DFT results

Compound	Theory	Remark	log10 of the rate constant of the forward reaction in s⁻¹ at 200 °C	log10 of the rate constant of the forward reaction in s⁻¹ at 300 °C	log10 of the rate constant of the forward reaction in s⁻¹ at 400 °C	lg(k_rev/s⁻¹) at 300 °C, site-normalised, unit coverages
the reaction CH3CH* → CH3C* + H* on Mo/Si-terminated tetragonal MoSi2(110)	harmonic transition-state theory on optB88-vdW//rev-vdW-DF2	the same calculation in rev-vdW-DF2 missed its lab check on barriers	12.3	12.5	12.6	6.2